CoLaZn3 [Pm-3m], at 15 GPa by r2SCAN (remark: doubtful) => spin polarisation near the Fermi level 5.17 %, largest spin moment on one atom 0.585 μB
LuCo [Cmcm] by LDA => mean Fermi velocity 1.765 10⁵ m/s
phenanthrene (C14H10), at 4 GPa by vdW-DF3-opt1 => calculated smallest direct gap 2.458 eV
O8TaV3 [R-3] by r2SCAN => elastic constant C13 224.3 GPa, elastic constant C33 300.9 GPa, elastic constant C44 117.8 GPa, largest spin moment on one atom 1.227 μB, Poisson's ratio (Hill average) 0.339, longitudinal speed of sound in a polycrystal 7.683 km/s
ordered Ta0.5Nb0.5Mo4 [P4/m], +1% biaxial strain in the (100) plane by r2SCAN => volume 16.3 Å³/atom
La2Ni4P3 [I-4m2] by r2SCAN (remark: without LO-TO splitting) => highest zone-center phonon frequency 374 cm-1
Al3CoHfNi2Zr2 [Amm2], -1% biaxial strain in the (001) plane by PBEsol => volume 15.2 Å³/atom
spinel nickel germanate, -1.5% uniaxial strain along [110] by MACE-MPA-0 (machine-learned potential) => energy relative to the unstrained cell 1.700 meV/atom, uniaxial stress, positive in tension -3.521 GPa